Computed values

According to DFT (r2SCAN), monoclinic In3Pd2Sr2 (C2/m) has a formation energy of -0.68 eV per atom. At the DFT (r2SCAN) level, monoclinic Tl2MgCl4 (C2/m) shows a formation energy of -1.60 eV per atom. According to DFT (PBEsol), rhombohedral GaRhSr2 (R3m) has a formation energy of -0.46 eV per atom. According to DFT (r2SCAN), CdHg4Se3Te2 (Imm2) has a formation energy of -0.31 eV per atom.